| crystal | symmetry | method | mean distance from the Pb site to its 5 nearest neighbours [Å] |
|---|---|---|---|
| PbHfSiO5 | C2/c, No. 15 | hybrid DFT (HSE06) | 2.575 |